LDA gives MnCo3Al2 in P4/mmm a magnetic moment per atom of 0.70 μB/atom. GGA-PBEsol predicts that BaSrZn in F-43m has a second-order elastic constant C44 of 3.47 GPa, an intraband plasma frequency ωp (isotropic average) of 2.810 eV, an orientation-averaged ρλ product of 18.96 10⁻¹⁶ Ω m², a Voigt-Reuss-Hill Poisson ratio ν_VRH of 0.339, a longitudinal wave velocity of the polycrystalline aggregate of 2.522 km/s and a transverse sound velocity vt of the polycrystalline aggregate of 1.244 km/s.